## pristine TiN(100) after an uptake of 11.2 O atoms nm⁻², recoil ejection of Ti from the surface, kick along the outward normal to the Ti atom, which has 1 Ti-N and 4 Ti-O bonds to the surface and lies 0.42 Å below the highest atom, 0.71 nm² cell at 0 K, one trajectory after a recoil of 23.52 eV
r2SCAN molecular dynamics results
outward normal displacement of Ti at t = 53.42 fs: 3.55 angstrom
outward normal displacement of Ti at t = 66.7 fs: 4.07 angstrom
outward normal displacement of Ti at t = 81.44 fs: 4.58 angstrom
outward normal displacement of Ti at t = 94.71 fs: 5.01 angstrom
outward normal displacement of Ti at t = 111.42 fs: 5.52 angstrom